Calculated properties

K2PdCl4 in P4/mmm, +0.75% biaxial strain in the (001) plane / PET-OMAD-S+D3(BJ) (machine-learned potential) (remark: without LO-TO splitting) / highest optical phonon frequency at Γ: 335 cm^-1 [measured: unstrained K2PdCl4 (P4/mmm): highest zone-centre phonon = 336 cm⁻¹ (vibrational spectroscopy)]
NbW3Se5Te3 in Cm / rev-vdW-DF2 (remark: doubtful) / electronic density of states near the Fermi level (within about 0.4 eV): 0.315 states/eV per atom
LaYGa2O6 in Fm-3m / GGA-PBEsol / electron effective mass m*: 0.52 m₀
AuCuO4F2, nanosheet / LDA+U / CBM depth below vacuum: 6.28 eV
ordered RuGe0.25Si0.75 in Pm / GGA-PBEsol / ΔE_f: -0.50 eV per atom
NiZnSn8 in C222, +1.5% (100) biaxial strain / LDA / electronic density of states near the Fermi level (within about 0.2 eV): 0.486 states/eV per atom
HfZr2S6 in Immm / LDA / ρ: 5.302 g/cm^3 / ⟨d_NN⟩: 2.645 Å / unit-cell parameter a: 4.344 Å / b: 6.133 Å / c-axis lattice parameter: 13.01 Å / mean distance d_avg of the 4 nearest atoms from the S site: 2.657 Å
HfTiO4 in P21, +1.6% biaxial strain in the (001) plane / GGA-PBEsol / largest Hf–ligand distance in the first coordination shell: 2.214 Å / strain component in the direction normal to (001): -1.226 %